Q: What does r²SCAN give for the strontium gold sulfide SrAu₂S₄ (space group I4₁/a, No. 88)?
A: The gap slope with pressure is 22.4 meV/GPa, the theoretical gap slope with log volume is -1.21 eV, the theoretical least direct gap slope with log volume is -2.48 eV and the hydrostatic bulk modulus is 54.0 GPa.

Task: estimate the r²SCAN result for the yttrium scandium palladium oxide Y₂ScPdO (space group P4/mmm, No. 123).
Answer: colour CIELAB (L*) 77, colour CIELAB (a*) -11, colour CIELAB (b*) 15 and colour CIELAB (C*) 19

Q: What does r2SCAN+rVV10 give for the silver mercury tin selenide Ag₂HgSnSe₄ (space group Pmn2₁, No. 31)?
A: The states at the Fermi level is 0.004 per eV per atom.

Task: estimate the r2SCAN+rVV10 result for C₁₂H₁₂CdCl₂N₂ (space group C2/c, No. 15).
Answer: energy above hull 153 meV/atom, cohesive energy 4.82 eV/atom and density 1.97 g/cm³

Task: estimate the r²SCAN result for CaYSi2 (space group Amm2).
Answer: bulk modulus 74 GPa

Q: What does r²SCAN give for the francium rubidium zinc fluoride Fr₂RbZnF₆ (space group Fm-3m, No. 225)?
A: The mean spins with what they induce (Zn) is 1 μB.

Task: estimate the r2SCAN+rVV10 result for the yttrium indium tin bromide YInSn₂Br₈ (space group P2/m, No. 10).
Answer: theoretical least direct gap 2.28 eV and theoretical band gap with spin-orbit coupling 1.92 eV

Task: estimate the r²SCAN result for intermetallic Sc₅RhPt₄ (space group P4/mmm, No. 123).
Answer: shear modulus 43.4 GPa, Young's modulus 119 GPa, Poisson ratio 0.37, density 10.5 g/cm³, hydrostatic bulk modulus 151 GPa and universal anisotropy index 0.57

Q: What does r²SCAN give for In₂Sr₃O₅F₂ (space group I4/mmm, No. 139)?
A: The electrons per atom (filled shells, F 2p) is 5.7 and the band centre from the valence band top (filled shells, F 2p) is -4.37 eV.

Task: estimate the r2SCAN+rVV10 result for C₁₈H₁₈Cu₃N₁₈Na₂O₆ (space group P-1, No. 2).
Answer: gap slope with pressure -19.6 meV/GPa, theoretical gap slope with log volume 0.26 eV, theoretical least direct gap slope with log volume 0.51 eV, log moment slope with log volume 0.03 and hydrostatic bulk modulus 13.3 GPa

Task: estimate the GW (G0W0 from r2SCAN) result for rhombohedral Bi₂Se₃.
Answer: theoretical band gap 0.85 eV
Experimentally, Bi2Se3 (R-3m) has a band gap of 0.27 eV (tetradymite, 298 K).

Q: What does r²SCAN give for intermetallic MgPd₆Au₅ (space group Immm, No. 71)?
A: The mean Bader charge (Mg) is 1.63 e, the mean Bader charge (Pd) is -0.10 e and the mean Bader charge (Au) is -0.20 e.